Calculated properties

Ca3Rh4Ge4 (#217)
functional: DFT (r2SCAN)
volume: 19.6 A^3/atom

Li2Ca3Hf8N12 (#166)
functional: r2SCAN+rVV10
magnetization M: 0.00 μB/atom

Rh2Sn (Pnma)
functional: DFT (r2SCAN)
current spin polarization P (majority minus minority): 15 %
min. plasma freq. over all directions: 2.55 eV
free-carrier plasma frequency along the direction where it is highest: 3.33 eV
resistivity scaling figure of merit ρ0 × λ: 21.3 10⁻¹⁶ Ω m²
product of bulk resistivity and mean free path along the most favourable axis: 18.2 10⁻¹⁶ Ω m²
resistivity–mean free path product along the least favorable axis: 25.4 10⁻¹⁶ Ω m²

Cu3InCl6 (#157)
functional: hybrid DFT (HSE06)
calculated smallest valence-to-conduction band separation at the same k-point: 2.01 eV

PtTe (#166)
functional: DFT (r2SCAN)
r2SCAN resistivity of a square wire of width 8 nm at room temperature: 29.3 μΩ-cm

AcAgPo2 (#14)
functional: DFT (r2SCAN)
calculated Eg: 0.57 eV

KAu2Sn2 (#129)
functional: r2SCAN, from the optical spectrum
conduction-electron plasma energy: 5.01 eV

PdSn2 (Cmce)
functional: DFT (r2SCAN)
spectral bandwidth of optical hyperbolicity: 0.00 eV
CIELAB chroma C*ab: 2
color coordinate L*: 85
a*: -2
b* (yellowness/blueness): 0.00
smallest eigenvalue of the plasma frequency tensor: 3.85 eV

Sn2(BF4)Cl3 (#157)
functional: vdW-DF2
magnetization M: 0.00 μB/atom

Ca3C3Cl2 (#63)
functional: G0W0@r2SCAN
minimum over k of Ec(k) − Ev(k) in r2SCAN-based G0W0: 2.82 eV
lowest direct bandgap relative to the fundamental bandgap (one-shot GW from r2SCAN): 0.06 eV

rhombohedral SbI3 (R-3)
functional: r2SCAN+rVV10
effective mass of electrons: 1.00 m_0

BaZnSn (P63/mmc)
functional: phonons alone in PBEsol, at 300 K
electronic mean free path ℓ at room temperature: 11.1 nm

Li4Ta2O5 (Pmma)
functional: r2SCAN+rVV10 with independent particles and HSE06's gap, at long wavelengths
IPA birefringence Δn(0) in the static limit: 0.618
long-wavelength refractive index (IPA): 2.40

Lu2AgAuO4 (P2/m)
functional: DFT (r2SCAN)
calculated Eg: 2.65 eV

ordered K0.75Li0.25I (#160)
functional: hybrid DFT (HSE06)
calculated smallest valence-to-conduction band separation at the same k-point: 5.00 eV

VAuBe4 (P-3m1)
functional: DFT (r2SCAN)
frequency of the lowest-lying optical mode: 116 cm⁻¹
highest Γ-point phonon frequency without LO–TO splitting: 736 cm⁻¹
RMS phonon frequency: 419 cm⁻¹